Simulation summary

the (10-10) Y4PdAg2Ga surface (space group R-3m) (5.8 Å film) was studied in r²SCAN, where its γ_surf equals 1.18 J m⁻².
A substitutional Pt impurity at the Au site in Au2Sn3 (space group R-3c) (1 in 12) was studied in r²SCAN, where its unit-cell edge length a equals 7.259 Å, its lattice parameter c equals 16.30 Å, its avg. dopant–NN distance (7 neighbors) equals 2.733 Å and its relative variation of the volume per atom equals -0.719 %.
A (010)-oriented film of Mg2BN2Br (about 10 Å thick) was studied in WC, where its theoretical bandgap energy equals 2.42 eV.
Within GGA-PBEsol, a neutral Pt vacancy in a sheet of MnPt3O8 (36-atom cell) (remark: not the ground state) is found to have an ionization potential of 7.19 eV.
Within ωB97X, a neutral Mo vacancy (next to 4 S and 2 Te) in Mo4S3Se2Te3 (space group Pm) (24-atom cell) is found to have a theoretical widest band gap in the vicinity of the Fermi level of 4.811 eV and a theoretical energy gap between occupied and unoccupied states of 4.811 eV.
Within r²SCAN, the (001) VW2 surface (space group I4/mmm) (13.9 Å film) is found to have a mean nearest-neighbour (NN) spacing of 2.631 Å, a slab thickness between the outermost nuclei of 11.99 Å and a separation of the closest pair of atoms of 2.567 Å.
Within r²SCAN, the (100) CaTaNO2 surface (space group I4/mcm) (5.4 Å film) is found to have a γ_surf of 1.22 J m⁻².
Within rVV10, a substitutional Sb impurity at the Te site (next to 3 Ta) in TaW3Se6Te2 (space group P3m1) (1 in 6) is found to have a D(E) averaged from about 0.4 eV below to about 0.4 eV above E_F of 0.249 states/eV per atom.
Within HSE, Ru3Pt5Al8 (space group Pm-3m) (remark: doubtful: it includes the strain energy of another functional's geometry) is found to have an energy relative to the composition-weighted average of RuAl and PtAl in their Pm-3m forms of -103.4 meV atom⁻¹.
the (11-20) Mo3Ru2Ni surface (space group P-6m2) (8.2 Å film) was studied in r²SCAN, where its γ_surf equals 2.67 J m⁻².
Within TM, the (100) ordered ZrIn0.5Al0.5 surface (space group I-4m2) (4.1 Å film) (remark: doubtful: it includes the strain energy of another functional's geometry) is found to have a γ_surf of 1.83 J m⁻².
A substitutional Ce impurity at the La site in orthorhombic lanthanum yttriate (space group Pnma) (1 in 8) was studied in GGA-PBEsol, where its theoretical widest band gap in the vicinity of the Fermi level equals 3.688 eV and its theoretical energy gap between occupied and unoccupied states equals 0.165 eV.
Within DFT-LDA, a neutral Si vacancy (site 2 of 3) in Si7C (space group I-42m) (32-atom cell) is found to have a theoretical energy gap between occupied and unoccupied states of 0.000 eV.
BaAu2Al3 (space group C2/m) was studied in PET-OMat-S (machine-learned potential), where its arithmetic mean of the Voigt and Reuss shear moduli equals 20.65 GPa, its Young's modulus (Voigt–Reuss–Hill average) equals 55.21 GPa, its Poisson's ratio (Hill) equals 0.337, its longitudinal wave velocity of the polycrystalline aggregate equals 3.355 km s⁻¹, its transverse elastic wave velocity in the polycrystal equals 1.665 km s⁻¹ and its Debye temperature Θ_D from the average sound velocity equals 196.3 K.
Within r²SCAN, a neutral W-on-Zn antisite in Nb6WZn (space group I4/mmm) (32-atom cell) is found to have an average nearest-neighbor outward relaxation at the defect site of -0.024 Å and a maximum host-atom displacement of 0.059 Å.
A substitutional Co impurity at the Mo site in Mo2GaC MAX phase (space group P63/mmc) (1 in 16) was studied in GGA-PBEsol, where its D(E) averaged from about 0.4 eV below to about 0.4 eV above E_F equals 0.587 states/eV per atom.
Within r²SCAN, a neutral Li vacancy in LiCrP2O7 (lithium chromium diphosphate) (space group P21) (44-atom cell) is found to have an average nearest-neighbor outward relaxation at the defect site of 0.082 Å and a maximum host-atom displacement of 0.116 Å.
Within r²SCAN, a (110) film of YScAuAg (about 10 Å thick, with Zn for the outermost Ag) is found to have an electron work function of 3.59 eV.
the (11-20) MgAs2O6 surface (space group P-31m) (9.6 Å film) was studied in r²SCAN, where its ionization potential equals 7.99 eV.
Within r²SCAN, the (110) Hg2InSe surface (space group C2/m) (7.8 Å film) is found to have a theoretical minimum vertical band gap of 0.805 eV.
The (100) surface of YNbSi (space group I4/mmm) (3.9 Å film) was studied in r²SCAN, where its γ_surf equals 1.81 J m⁻².
The (010) surface of Pb4SnS5 (space group C2/m) (8.3 Å film) was studied in SevenNet-l3i5 (machine-learned potential), where its γ_surf equals 0.19 J m⁻².
Nb5V (space group C2/m) was studied in GGA-PBEsol, where its average volume per atom equals 16.8 Å^3/atom.
Ag2In4BiSbTe4 (space group C222) was studied in PET-OMat-S (machine-learned potential), where its average volume per atom equals 36.2 Å^3/atom.